zinc-blende ZnS [F-43m] by PBEsol => average lattice thermal conductivity of the isotopically pure crystal at room temperature 47.97 W/m·K
Ga4AlAsBi4 [R3m] by PBEsol (remark: doubtful; metallic, and in good metals electrons carry most of the heat; the lattice part leaves out scattering by electrons, so may be too high) => average lattice thermal conductivity of the isotopically pure crystal at room temperature 5.750 W/m·K
Mg2ZnC3N6 [C2/m] by r2SCAN (remark: doubtful: two programs disagree under PBEsol) => average lattice thermal conductivity of the isotopically pure crystal at room temperature 7.451 W/m·K
In3GaP4 [P-43m] by PBEsol (remark: doubtful) => average lattice thermal conductivity of the isotopically pure crystal at room temperature 46.48 W/m·K